DFT results

r2SCAN gives B3Rh7 in P63mc a field gradient Vzz (B) of -0.64 ×10²¹ V/m², a field gradient's asymmetry (B) of 0.03, a quadrupole coupling size (B) of 0.633 MHz and a highest NQR line (B) of 0.317 MHz. r2SCAN predicts that CuIr3La6 in P21/m has a field gradient Vzz (Cu) of -2.30 ×10²¹ V/m², a field gradient's asymmetry (Cu) of 0.51, a quadrupole coupling size (Cu) of 12.2 MHz and a highest NQR line (Cu) of 6.38 MHz. r2SCAN predicts that NbNi14Sn in P4/mmm has a field gradient Vzz (Nb) of -4.08 ×10²¹ V/m², a field gradient's asymmetry (Nb) of 0.10, a quadrupole coupling size (Nb) of 31.5 MHz, a highest NQR line (Nb) of 5.25 MHz, a field gradient Vzz (Sn) of 1.40 ×10²¹ V/m² and a field gradient's asymmetry (Sn) of 0.66. r2SCAN+U gives F6Fe2Mg in Pnnm a field gradient Vzz (Mg) of 0.74 ×10²¹ V/m², a field gradient's asymmetry (Mg) of 0.93, a quadrupole coupling size (Mg) of 3.54 MHz, a highest NQR line (Mg) of 0.946 MHz, a field gradient Vzz (Fe) of 19.3 ×10²¹ V/m² and a field gradient's asymmetry (Fe) of 0.17. r2SCAN+rVV10 predicts that AlBi3Se6 in Cmc21 has a field gradient Vzz (Al) of -1.12 ×10²¹ V/m², a field gradient's asymmetry (Al) of 0.04, a quadrupole coupling size (Al) of 3.96 MHz and a highest NQR line (Al) of 1.19 MHz. r2SCAN predicts that Ba2Ge2In3 in C2/m has a field gradient Vzz (Ba) of 4.42 ×10²¹ V/m², a field gradient's asymmetry (Ba) of 0.80, a quadrupole coupling size (Ba) of 25.2 MHz, a highest NQR line (Ba) of 13.9 MHz, a field gradient Vzz (Ge) of 5.93 ×10²¹ V/m² and a field gradient's asymmetry (Ge) of 0.59. r2SCAN gives Np2O2S in P-3m1 a field gradient Vzz (O) of 0.54 ×10²¹ V/m², a field gradient's asymmetry (O) of 0.95, a quadrupole coupling size (O) of 0.336 MHz, a highest NQR line (O) of 0.090 MHz, a field gradient Vzz (S) of 1.38 ×10²¹ V/m² and a field gradient's asymmetry (S) of 0.12. r2SCAN+rVV10 gives AsSe4Te in C2/m a field gradient Vzz (As) of 2.55 ×10²¹ V/m², a field gradient's asymmetry (As) of 0.26, a quadrupole coupling size (As) of 19.2 MHz, a highest NQR line (As) of 9.70 MHz, a field gradient Vzz (Te) of 6.49 ×10²¹ V/m² and a field gradient's asymmetry (Te) of 0.00. r2SCAN predicts that Am5LaN6 in C2/m has a field gradient Vzz (La) of 1.99 ×10²¹ V/m², a field gradient's asymmetry (La) of 0.84, a quadrupole coupling size (La) of 9.92 MHz and a highest NQR line (La) of 1.97 MHz. r2SCAN gives AlSn2Sr in P21/m a field gradient Vzz (Sr) of 2.20 ×10²¹ V/m², a field gradient's asymmetry (Sr) of 0.35, a quadrupole coupling size (Sr) of 16.2 MHz, a highest NQR line (Sr) of 2.68 MHz, a field gradient Vzz (Al) of 1.33 ×10²¹ V/m² and a field gradient's asymmetry (Al) of 0.61. r2SCAN+rVV10 predicts that Br4Cl2TcTl2 in C2/m has a field gradient Vzz (Tl) of 2.47 ×10²¹ V/m², a field gradient's asymmetry (Tl) of 0.96, a field gradient Vzz (Tc) of -4.07 ×10²¹ V/m², a field gradient's asymmetry (Tc) of 0.07, a quadrupole coupling size (Tc) of 12.7 MHz and a highest NQR line (Tc) of 2.12 MHz. r2SCAN gives La11Ni4Zn9 in Cmmm a field gradient Vzz (Ni) of 6.53 ×10²¹ V/m², a field gradient's asymmetry (Ni) of 0.77, a quadrupole coupling size (Ni) of 25.6 MHz and a highest NQR line (Ni) of 14.0 MHz.